First-principles data

dried a-SiO2 with strained, exposed Si sites and 1.4 free OH/nm², reaction HfCl4 → HfCl3* + Cl* at a full inhibitor layer of butanethiol (bound by BuSH → C4H9S* + H*; 0.7 per nm²), in-plane cell area 1.45 nm², pressure of the gas 10 Pa by transition-state theory on rev-vdW-DF2//r2SCAN+rVV10 (remark: not checked against measurements; from a constrained structure, not a true saddle; one patch of a glass that a learned potential made; the product can fall back, so it assumes a further step that takes 1 s; the slab has a lower form; with estimated vibrations) => log10 of the site-normalised net rate (s⁻¹) at 150 °C, parallel reactions not considered -2.8, log10 of the site-normalised net rate (s⁻¹) at 250 °C, parallel reactions not considered -4.7, log10 of the site-normalised net rate (s⁻¹) at 350 °C, parallel reactions not considered -5.9
clean (0001) surface of ruthenium, reaction Ru(EtCp)(NC4H4) → C11H12NRu* + H* (by C-H scission; Ru(EtCp)(NC4H4) = (ethylcyclopentadienyl)(pyrrolyl)ruthenium) at a full inhibitor layer of (dimethylamino)trimethylsilane (bound by SiMe3(NMe2) → SiC5H14N* + ½ H2; 1.9 per nm²), in-plane cell area 1.57 nm², pressure of the gas 10 Pa by transition-state theory on optB88-vdW//r2SCAN+rVV10 (remark: not checked against measurements; assumes that the H is carried off; from a constrained structure, not a true saddle; the inhibitors move aside, over an unknown barrier; the top may be a constrained point on the way into the layer; with estimated vibrations) => log10 of the site-normalised net rate (s⁻¹) at 150 °C, parallel reactions not considered 1.2, log10 of the site-normalised net rate (s⁻¹) at 250 °C, parallel reactions not considered 0.6, log10 of the site-normalised net rate (s⁻¹) at 350 °C, parallel reactions not considered 0.2
clean (110) surface of tungsten, reaction MoO2Cl2 → MoOCl2* + O* at a full inhibitor layer of pyridine (bound by pyridine → C5H4N* + ½ H2; 4.7 per nm²), in-plane cell area 1.48 nm², pressure of the gas 10 Pa by transition-state theory on r2SCAN+rVV10 (remark: not checked against measurements; from a constrained structure, not a true saddle; the adsorbed precursor is ionized, so this holds only at about one per cell; the inhibitors move aside, over an unknown barrier; the product can fall back, so it assumes a further step that takes 1 s; the rate leaves out the wait in a deeper state, so may be far too fast; the top may be a constrained point on the way into the layer; with estimated vibrations) => log10 of the site-normalised net rate (s⁻¹) at 250 °C, parallel reactions not considered 4.2, log10 of the site-normalised net rate (s⁻¹) at 400 °C, parallel reactions not considered 1.7, log10 of the site-normalised net rate (s⁻¹) at 550 °C, parallel reactions not considered -1.2
non-crystalline Al2O3 with 7.2 surface OH groups per square nanometer, reaction O-H* + MoO2Cl2 → O-MoO2Cl* + HCl at a full inhibitor layer of 1,2-ethanedithiol (bound by ethanedithiol + OH* → C2H5S2* + H2O; 2.7 per nm²), in-plane cell area 1.11 nm², pressure of the gas 10 Pa by transition-state theory on ωB97M-V//r2SCAN+rVV10 (remark: not checked against measurements; one patch of a glass that a learned potential made; the slab has a lower form; with estimated vibrations) => log10 of the site-normalised net rate (s⁻¹) at 250 °C, parallel reactions not considered -9.4, log10 of the site-normalised net rate (s⁻¹) at 400 °C, parallel reactions not considered -7.7, log10 of the site-normalised net rate (s⁻¹) at 550 °C, parallel reactions not considered -6.5
amorphous Si3N4 with 4.3 NH2 and 4.3 NH per nm², reaction N-H* + MoO2Cl2 → N-MoO2Cl* + HCl at a full inhibitor layer of butanoic acid (bound by nPrCOOH + NH2* → C4H7O2* + NH3; 4.3 per nm²), 1.16 nm² cell, gas at 10 Pa by transition-state theory on rev-vdW-DF2//r2SCAN+rVV10 (remark: not checked against measurements; its edge-sharing tetrahedra may be unusually reactive; one patch of a glass that a learned potential made; the slab has a lower form; with estimated vibrations) => log10 of the site-normalised net rate (s⁻¹) at 250 °C, parallel reactions not considered -6.9, log10 of the site-normalised net rate (s⁻¹) at 400 °C, parallel reactions not considered -5.5, log10 of the site-normalised net rate (s⁻¹) at 550 °C, parallel reactions not considered -4.5
non-crystalline HfO2 with 6.7 surface OH groups per square nanometer, reaction HfCp2Cl2 → HfC10H10Cl* + Cl* (HfCp2Cl2 = dichlorobis(cyclopentadienyl)hafnium), in-plane cell area 1.19 nm², pressure of the gas 10 Pa by transition-state theory on optB88-vdW//r2SCAN+rVV10 (remark: r2SCAN+rVV10 missed its lab check on sticking probabilities; one patch of a glass that a learned potential made; the product can fall back, so it assumes a further step that takes 1 s; the saddle covers only part of the step; with estimated vibrations) => log10 of the site-normalised net rate (s⁻¹) at 150 °C, parallel reactions not considered -2.6, log10 of the site-normalised net rate (s⁻¹) at 250 °C, parallel reactions not considered -1.9, log10 of the site-normalised net rate (s⁻¹) at 350 °C, parallel reactions not considered -3.8, log10 of the site-normalised net rate (s⁻¹) at 450 °C, parallel reactions not considered -5.3
bare TiN(100) slab, reaction Ru(tmm)(CO)3 → Ru(tmm)(CO)2* + CO* (Ru(tmm)(CO)3 = tricarbonyl(trimethylenemethane)ruthenium) at a full inhibitor layer of ethanethiol (bound by EtSH → C2H5S* + ½ H2; 5.0 per nm²), less one molecule per cell,, in-plane cell area 1.78 nm², pressure of the gas 10 Pa by transition-state theory on optB88-vdW//r2SCAN+rVV10 (remark: not checked against measurements; a higher saddle may lie on the way; from a constrained structure, not a true saddle; with estimated vibrations) => log10 of the site-normalised net rate (s⁻¹) at 150 °C, parallel reactions not considered -16.1, log10 of the site-normalised net rate (s⁻¹) at 250 °C, parallel reactions not considered -13.4, log10 of the site-normalised net rate (s⁻¹) at 350 °C, parallel reactions not considered -11.7